First-principles data

With SCAN, we obtain for tetragonal ZrScN₂ [#123] a near-Fermi-level density of states (DOS, window half-width ≈ 0.2 eV) of 0.215 states/eV per atom and a mean magnitude of the group velocity on the Fermi surface of 8.936 10⁵ m/s.
With LDA, we obtain for orthorhombic Ni₃CoSe₂S₂ [#35] a net magnetization of 0.19 Bohr magnetons per atom.
With DD-r²SCANH, we obtain for tetragonal K₂TeO₂F₄ [#87] a theoretical minimum vertical band gap of 8.597 eV.
With r²SCAN, we obtain for monoclinic Al₂Pd₅ [#15] a near-Fermi-level density of states (DOS, window half-width ≈ 0.4 eV) of 0.375 states/eV per atom.
With PBEsol, we obtain for hexagonal Fe₆MnGe [#187] (under uniaxial strain of +3.6% in the [112̄0] direction) (remark: doubtful) a net magnetization of 0.82 Bohr magnetons per atom.
Calculations on monoclinic GaAl₂Fe₉ [#12] (Immm ordering) with PBEsol yield a unit-cell edge length a of 6.934 Å, a cell length b of 12.02 Å, a c-axis lattice parameter of 4.006 Å, a theoretical density of 7.633 g/cm^3 and a mean NN distance of 2.447 Å.
Calculations on tetragonal Ru₈Pt [#139] with PET-OMat-S (machine-learned potential) yield an incompressibility of 286 GPa.
With r²SCAN+D3(BJ)-ATM, we obtain for monoclinic CdSbO₂Cl [#12] (remark: doubtful) a directionally averaged hole effective mass (harmonic mean) of 1.723 m0.
With PET-OMAD-S (machine-learned potential), we obtain for monoclinic CuRu₃Ti₄ [#12] an incompressibility of 184 GPa.
With HSE06, we obtain for rhombohedral HgMg₄Te₅ [#166] (P = 1 GPa) a near-Fermi-level density of states (DOS, window half-width ≈ 0.2 eV) of 0.113 states/eV per atom.
With rMS-RPBEl, we obtain for ZnCd3Te4 [Pm-3m] a ΔH_f of -0.20 eV atom⁻¹.
With r²SCAN, we obtain for orthorhombic Ni₃RuGe₂Si₂ [#38] (under uniaxial strain of -2% in the [010] direction) a unit-cell edge length a of 3.124 Å, a cell length b of 6.597 Å, a c-axis lattice parameter of 9.748 Å, a theoretical density of 7.912 g/cm^3, a mean NN distance of 2.362 Å and a minimum first-shell distance around Ge of 2.379 Å.
Calculations on trigonal FeBaTeO₆ [#149] with mBEEF yield a conduction-band effective mass of 3.05 m0.
With rev-vdW-DF2, we obtain for HfZrSeO5 [Pm] an incompressibility of 68 GPa.
Calculations on hexagonal AlMnNb [#194] (using the NbMnGa cell parameters) with HISS yield a theoretical bandgap of 0.00 eV.
With PBEsol, we obtain for monoclinic Zr₄Te₅S [#12] (biaxially strained by +3% in the (010) plane) a near-Fermi-level density of states (DOS, window half-width ≈ 0.2 eV) of 0.372 states/eV per atom, an E(ε) − E(0) of 16.71 meV atom⁻¹ and a mean in-plane stress σ_∥ (positive = tensile) of 3.253 GPa.